First-principles data

Q: What does r2SCAN give for the (010) surface of Ca7Pb3O2 (Cmmm) (remark: on (010), next to Ca and Pb, at a higher saddle than the lowest, with the bond at 1.22 Å)?
A: The transition-state energy E_TS for dissociative adsorption of N₂ (r²SCAN) is 1.231 eV.

Task: estimate the r2SCAN result for a (101̄0) slab of hexagonal Al₂Mn₃Th (#191) (remark: on the ThMn side of (10−10), next to Mn and Th, at a higher saddle than the lowest, with the bond at 1.23 Å).
Answer: transition-state energy E_TS for dissociative adsorption of N₂ (r²SCAN) -1.034 eV

Q: What does r2SCAN give for a (014) slab of monoclinic ordered TiGe₀.₇₅Si₀.₂₅ (#11) (remark: on (014), next to Si and Ti, at a higher saddle than the lowest, with the bond at 1.26 Å)?
A: The transition-state energy E_TS for dissociative adsorption of N₂ (r²SCAN) is 0.594 eV.